Computed values

A C atom (in CH3Zn; bonded to 3 H and Zn) of reacted ZnMe2 (split into CH3Zn (on Mo) and CH3 (on Mo)) on clean Mo(110) surface (coverage 0.89 per nm²) was studied in r²SCAN on r²SCAN+rVV10 geometries (remark: other products may be lower; a charge-transfer final state, so the main line may lie higher), where its Bader charge of C with the core hole (hole charge included) equals -1.17 e and its core-hole-induced increase in the adsorbate's Bader electron count (overestimates CT) equals 0.68.
A surface N atom (bonded to 2 H and Si, and to Al of the adsorbate; donating an H bond to N; 0.3 Å below the adsorbate-free surface's top heavy atom) beside the adsorbed product of the step N-H* + AlMe2(OiPr) → N-AlMe(OiPr)* + CH4 on α-cristobalite SiO2(101) with 4.9 NH2 per nm² (coverage 0.61 per nm²) was studied in r²SCAN+rVV10 (remark: one of several forms of this termination; the surface is metastable, as it has a lower form; the product may have lower forms), where its shortest N–H bond length equals 1.02 angstrom, its max. N-H bond distance equals 1.03 angstrom, its d(N–Si) equals 1.79 angstrom, its substrate–adsorbate bond distance d(N–Al) equals 2.05 angstrom and its H···acceptor distance of the hydrogen bond donated to N equals 2.37 angstrom.
the reaction Ir(C2H4)2(acac)* → Ir(C2H4)(acac)* + C2H4* on Ir(211) precovered with 5.5 H per nm² (1.82 nm² cell, acac: acetylacetonate) was studied in harmonic transition-state theory on optB88-vdW//rev-vdW-DF2 (remark: the same calculation in rev-vdW-DF2 missed its lab check on clean surfaces' barriers; DFT didn't follow the whole path; may be too fast, as any rise to the separated fragments isn't counted), where its log10(kf/s⁻¹) at 200 °C equals 11.2, its log10(kf/s⁻¹) at 300 °C equals 11.4, its log10(kf/s⁻¹) at 400 °C equals 11.6 and its base-10 logarithm of the reaction probability per incident gas molecule at 300 °C, if not blocked by the layer equals 0.0.
A F–Lu defect pair (F_O–Lu_Hf) in monoclinic HfO2 (charge -1, spin 1/2, on the O site with 3 Hf at a mean 2.08 Å, about C1 symmetry, nucleus: Hf with 7 O at 2.04 to 2.24 Å, 3.53 Å from the atom with the most spin) was studied in DD-PBE0 on HSE06 geometries, where its atomic spin population (Voronoi partitioning) equals 0.010 electrons.
An In atom (bonded to 6 O; 3.25 Å from the defect) at interstitial H (charge -1; as H on metal; nearest metals Zn at 1.7 Å, Zn at 1.7 Å, Zn at 2.5 Å, Zn at 2.7 Å and In at 3.0 Å) in a-InGaZnO (In:Ga:Zn = 2:1:3) was studied in r2SCAN (remark: such values missed their lab check, which had only other elements; a learned potential made the glass; usually not the lowest form at this charge; includes a lasting rearrangement of the glass), where its QCC C_Q for In-115 equals 106 MHz and its quadrupolar asymmetry parameter ηQ equals 0.69.
the reaction MoO2F2 + HN(CH3)2 → MoO2(N(CH3)2)F + HF in the gas phase was studied in PW6B95-D3(BJ)//ωB97X-D3(BJ) (remark: the same calculation in ωB97M-V missed its lab check on activation energies), where its activation enthalpy at 298 K relative to the separated reactants on the singlet surface equals 25.9 kJ mol⁻¹.
Within transition-state theory on r²SCAN+rVV10, the reaction Si-Si + HBr → Si-Br + H-Si of one molecule with one Si-Si bond in a-Si:H supercell of composition H12Si108 (hydrogen atomic fraction 10%) (at one 2.43 Å bond picked for a low transition state, with the attacked Si bonded to 4 Si, and the leaving Si to 4 Si at angles of 94°, 104° and 126° to the bond) (remark: not checked against measurements; a learned potential made the glass; some cells of the glass have a lower form; may be several orders of magnitude too high; no tunnelling or back reaction) is found to have a reaction rate per bond at 25 °C in equilibrium with a gas reservoir at 1 bar (log10 of the value in s⁻¹) of 7.1.
Within r²SCAN molecular dynamics, the recoil ejection of SiH2F from the surface of Si(111), with one H on each top Si atom, then modified (added HF: 3.5 per nm²) (kick along the outward normal to the group SiH2F as a whole, which has 1 Si-Si bond to the surface and whose Si lies 0.64 Å below the highest atom, 1.15 nm² cell at 0 K, one trajectory after a recoil of 4.737 eV) is found to have a sum of the sphere-projected local magnetic moments on the SiH2F at 13.3 fs of 0.00 Bohr magnetons, a sum of the sphere-projected local magnetic moments on the SiH2F at 26.8 fs of 0.00 Bohr magnetons, a sum of the sphere-projected local magnetic moments on the SiH2F at 41.8 fs of 0.00 Bohr magnetons, a sum of the sphere-projected local magnetic moments on the SiH2F at 61.3 fs of 0.00 Bohr magnetons, a sum of the sphere-projected local magnetic moments on the SiH2F at 91.3 fs of 0.24 Bohr magnetons and a sum of the sphere-projected local magnetic moments on the SiH2F at 139.3 fs of 0.38 Bohr magnetons.